First-principles data

Formula	Theory	Remark	Result
Fm-3m ZrO2(110) on P2/c NiWO4(120)	r2SCAN+rVV10 with HSE06 band edges	-	ΔE_v (ZrO2 relative to NiWO4) 0.337 eV; ΔE_c (ZrO2 relative to NiWO4) 1.45 eV
I41/a CaZnF4(112) on C2/c SrSiO3(10-1)	r2SCAN+rVV10 with HSE06 band edges	-	ΔE_v (CaZnF4 relative to SrSiO3) -2.05 eV; ΔE_c (CaZnF4 relative to SrSiO3) -0.688 eV
Fm-3m Mg2Sn (111)/R-3m RbTmS2 (0001) interface	r2SCAN+rVV10 with HSE06 band edges	4f levels left out	ΔE_v (Mg2Sn relative to RbTmS2) 0.178 eV; ΔE_c (Mg2Sn relative to RbTmS2) -2.96 eV
R-3m RbLuSe2(0001) on I4/mmm Ba2HfS4(001)	r2SCAN+rVV10 with HSE06 band edges	-	ΔE_v (RbLuSe2 relative to Ba2HfS4) 1.81 eV; ΔE_c (RbLuSe2 relative to Ba2HfS4) 2.84 eV
Fm-3m NaCl (100)/P4_12_12 TeO2 (100) interface	r2SCAN+rVV10 with HSE06 band edges	-	ΔE_v (NaCl relative to TeO2) -0.496 eV; ΔE_c (NaCl relative to TeO2) 2.06 eV
Fm-3m BaF2 (111)/P4/nmm WO3 (001) interface	r2SCAN+rVV10 with HSE06 band edges	-	ΔE_v (BaF2 relative to WO3) -0.287 eV; ΔE_c (BaF2 relative to WO3) 6.88 eV
P-43m Cu3NbSe4 (110)/P-4m2 CdZnTe2 (100) [zincblende (110)] interface	r2SCAN+rVV10 with HSE06 band edges	-	ΔE_v (Cu3NbSe4 relative to CdZnTe2) -0.339 eV; ΔE_c (Cu3NbSe4 relative to CdZnTe2) 0.280 eV
Fd-3m La2Zr2O7 (110)/Pnma MoO3 (100) interface	r2SCAN+rVV10 with HSE06 band edges	-	ΔE_v (La2Zr2O7 relative to MoO3) 1.93 eV; ΔE_c (La2Zr2O7 relative to MoO3) 4.27 eV
Fm-3m CaF2 (110)/I4mm BaSrTi2O6 (110) [perovskite (100)] interface, lattice match 2	r2SCAN+rVV10 with HSE06 band edges	-	ΔE_v (CaF2 relative to BaSrTi2O6) -3.06 eV; ΔE_c (CaF2 relative to BaSrTi2O6) 3.12 eV
Fm-3m CaF2(110) on I-42d CuGaS2(110)	r2SCAN+rVV10 with HSE06 band edges	-	ΔE_v (CaF2 relative to CuGaS2) -4.82 eV; ΔE_c (CaF2 relative to CuGaS2) 2.49 eV
Fm-3m RbF(100) on Fm-3m YN(100)	r2SCAN+rVV10 with HSE06 band edges	-	ΔE_v (RbF relative to YN) -5.43 eV; ΔE_c (RbF relative to YN) 1.25 eV
R-3m RbNdO2 (10-14)/I-42d CuGaSe2 (110) interface	r2SCAN+rVV10 with HSE06 band edges	4f levels left out	ΔE_v (RbNdO2 relative to CuGaSe2) -1.30 eV; ΔE_c (RbNdO2 relative to CuGaSe2) 2.12 eV